First-principles data

## trigonal Al2 Ba3 O9 Sn1 (space group #164)
MS-B86bl results
mean atomic volume: 13.0 Å³/atom

## tetragonal Ba2 Mn1 O4 (space group #139)
PBEsol+DMFT results
remark: not the ground state
largest persistent d-electron local moment in the paramagnet: 2.974 μ_B
largest instantaneous d-shell magnetic moment: 3.178 μ_B

## Heusler ZrAu2In (space group Fm-3m), neutral Au-on-Zr antisite, 32-atom cell
HSE06 results
density of states N(E) averaged over approximately E$_F$ ± 0.4 eV: 0.292 states/eV per atom

## tetragonal Mo1 Nb7 (space group #139)
PBEsol results
density of states N(E) averaged over approximately E$_F$ ± 0.4 eV: 1.244 states/eV per atom

## tetragonal Au3 Y4 Zn1 (space group #123), (110) face, 12.6 Å film
vdW-DF-cx results
density of states N(E) averaged over approximately E$_F$ ± 0.2 eV: 0.763 states/eV per atom

## monoclinic Br3 Nb1 Te1 (space group #13), neutral copper at an interstitial site, 40-atom cell, from the pure elements
PET-OMat-S+D3(BJ) (machine-learned potential) results
formation enthalpy: 0.59 eV

## Sb3Te2 (space group R-3m), I substituting for Te, 1 in 26
r²SCAN-L results
density of states N(E) averaged over approximately E$_F$ ± 0.4 eV: 0.505 states/eV per atom

## RaI4 (space group P-1)
PBEsol results
lowest ω$_{opt}$(Γ) (< 0 if imaginary): 23.39 cm⁻¹

## Na5Li3 (space group Im-3m), Hf substituting for Na (next to 8 Na), 1 in 20
AM05 results
remark: doubtful: it includes the strain energy of another functional's geometry
substitution energy: 3.58 eV

## HfNbInC (space group P-3m1), neutral C vacancy (next to 6 Nb), 32-atom cell, from the pure elements
MACE-MPA-0 (machine-learned potential) results
formation enthalpy: 2.55 eV

## orthorhombic Bi1 In1 Mg2 (space group #59)
PBEsol results
calculated band-gap energy: 0.00 eV

## tetragonal Al3 Co1 Ru2 (space group #139)
SevenNet-0 (machine-learned potential) results
C44: 69.01 GPa
Poisson's ratio from the Hill-averaged bulk and shear moduli: 0.356

## hexagonal Co1 Hf3 Sb2 Zr3 (space group #189), scandium at the hafnium position, 16.7% Sc
HISS results
density of states N(E) averaged over approximately E$_F$ ± 0.4 eV: 0.518 states/eV per atom

## hexagonal Pb3 Te1 Zr5 (space group #193), hafnium at the zirconium position (8-fold site), 1 in 20
r²SCAN results
density of states N(E) averaged over approximately E$_F$ ± 0.4 eV: 0.470 states/eV per atom

## hexagonal Au2 Ba1 Ga2 Hf1 (space group #187), (11-20) face, 8.9 Å film
WC results
remark: doubtful: it includes the strain energy of another functional's geometry
surface energy σ: 1.41 J m-2

## triclinic Bi1 Ga1 Sb2 Te6 (space group #1), two-dimensional crystal, 1 layer
r²SCAN+rVV10 results
remark: doubtful
electron affinity (EA): 4.58 eV

## CrRu2 (space group Pnma), (100) surface, 10.3 Å film
PBEsol results
work function φ: 4.53 eV

## triclinic As1 Cu1 O4 Pb1 (space group #2), neutral copper on the lead site, 28-atom cell
r²SCAN results
cell spin magnetic moment: 1 μ_B
largest local spin magnetic moment μ$_{spin}$: 0.502 μ_B

## monoclinic Sn1 Te8 Ti1 Zr2 (space group #10), selenium at the tellurium position (next to 1 Sn, 1 Ti and 1 Zr), 1 in 16
r²SCAN+SOC results
density of states N(E) averaged over approximately E$_F$ ± 0.4 eV: 0.359 states/eV per atom

## rhombohedral Al2 Ga3 N6 Sc1 (space group #146), oxygen at the nitrogen position (site 2 of 4), 1 in 24
PBEsol results
calculated widest gap in the density of states around E$_F$: 2.354 eV
calculated occupied-unoccupied gap: 0.000 eV

## tetragonal CsCuBr$_3$ (cesium tribromocuprate(II)) (space group #139)
r²SCAN results
lattice constant a: 7.449 angstrom
cell length c: 11.16 angstrom
ρ: 4.677 g/cm^3
nearest-neighbor distance averaged over all atoms: 2.637 angstrom
shortest nearest-neighbor distance: 2.309 angstrom

## monoclinic Cd2 Mg1 O8 Zn5 (space group #6), neutral missing cadmium atom (site 1 of 2), 32-atom cell
PBE0 results
calculated occupied-unoccupied gap: 1.452 eV
cell spin magnetic moment: 2 μ_B
largest local spin magnetic moment μ$_{spin}$: 0.620 μ_B

## orthorhombic Ag1 F4 Fe1 (space group #63), tin at the iron position, 1 in 6
r²SCAN results
remark: not the ground state
lattice constant a: 3.945 angstrom
length of lattice vector b: 11.23 angstrom
cell length c: 7.595 angstrom
mean dopant-site bond length (CN = 6): 1.966 angstrom
relative change in mean atomic volume: 2.337 %

## tetragonal Cu3 Pt12 W1 (space group #123), nickel at the platinum position (site 5 of 5), 8.33% Ni
AM05 results
density of states N(E) averaged over approximately E$_F$ ± 0.4 eV: 0.923 states/eV per atom
spin polarization P close to the Fermi level: -4.07 %
cell spin magnetic moment: 0.595 μ_B
largest local spin magnetic moment μ$_{spin}$: 0.339 μ_B